Simulation summary

compound, space group, system, method, remark, isotropic ¹³C hyperfine coupling a [MHz], axial ¹³C hyperfine coupling b (A∥ = a + 2b) [MHz], net spin on the atom (in its Voronoi cell) [electrons]
4H-silicon carbide, P63mc, "complex of a N interstitial and a N interstitial, 4H polytype, charge +1, spin 1/2, about C1 symmetry, nucleus: C with 4 Si at 1.79 to 1.90 Å, 2.81 Å from the atom with the most spin", DD-PBE0 on HSE06 geometries, this charge is never the stable one, 17.7, 3.74, 0.032